* Sr1.833Ba0.167Ti6O13 in C2/m, random mixed crystal: r²SCAN+U formation enthalpy -3.33 eV per atom
* Cu2InAlTe4 in I-4: r²SCAN+rVV10 formation enthalpy -0.36 eV per atom
* niobium fluoride Nb2F5 in Im-3m: DFT-r2SCAN formation enthalpy -3.02 eV per atom
* GaAs0.5P0.5 in P6_3mc, random mixed crystal: DFT-r2SCAN formation enthalpy -0.47 eV per atom
* C6H6Cl2KNO3S in P2_1/c: r²SCAN+rVV10 formation enthalpy -0.45 eV per atom
* Zn0.756Mg0.244Te in F-43m, random mixed crystal: r²SCAN+rVV10 formation enthalpy -0.64 eV per atom
* Ce3CI5 in P-1: DFT-r2SCAN formation enthalpy -1.47 eV per atom
* Ti5C4N in R-3m: DFT-r2SCAN formation enthalpy -1.19 eV per atom
* Gd1.25Y0.75O3 in Ia-3, random mixed crystal: DFT-r2SCAN formation enthalpy -3.78 eV per atom
* Ba3Gd4O9 in R32: DFT-r2SCAN formation enthalpy -3.36 eV per atom
* niobium nickel telluride NbNiTe2 in Pmna: r²SCAN+rVV10 formation enthalpy -0.49 eV per atom
* Co0.25Fe0.75Sn2 in I4/mcm, random mixed crystal: DFT-r2SCAN formation enthalpy 0.13 eV per atom